DFT-HSE06 gives Au3AgZn2 [P4/mmm] (on the lattice of Au3AgCu2) (remark: without LO-TO splitting) a highest Γ-point phonon frequency of 180 cm^-1.

PET-OMat-S (machine-learned potential) predicts that In2PAs [P3m1] (remark: without LO-TO splitting) has a highest Γ-point phonon frequency of 304 cm^-1.

GAM predicts that Ga6P2AsSb3 [No. 156] (+1.2% uniaxial strain parallel to [0001]) (remark: without LO-TO splitting) has a highest Γ-point phonon frequency of 336 cm^-1.

DFT-r2SCAN predicts that Hg2SeTe [P3m1] (+2.25% uniaxial strain along [1-100]) (remark: without LO-TO splitting) has a highest Γ-point phonon frequency of 167 cm^-1.

DFT-r2SCAN gives PbZn4S4Te [R3m] (on the lattice of CdZn4S4Te) (remark: without LO-TO splitting) a highest Γ-point phonon frequency of 371 cm^-1.

DFT-r2SCAN predicts that NbPd4 [I4/m] (-0.5% biaxial strain in the (001) plane) (remark: without LO-TO splitting) has a highest Γ-point phonon frequency of 199 cm^-1.

DFT-r2SCAN predicts that Al4NP2As [No. 25] (under uniaxial strain of +1% in the [001] direction, other dimensions fixed) (remark: without LO-TO splitting) has a highest Γ-point phonon frequency of 538 cm^-1.

DFT-r2SCAN predicts that CsLiCu2Br4 [No. 23] (-1% uniaxial strain parallel to [100]) (remark: without LO-TO splitting) has a highest Γ-point phonon frequency of 308 cm^-1.